First-principles data

Calculations on RbCsSc2Te4 (P-6m2, no. 187) with r²SCAN yield a cell volume per atom of 35.2 Å³/atom.